First-principles data

* PdPtPb8 (C222, #21): PBEsol mean distance from Pd to its 8 nearest neighbours 2.888 Å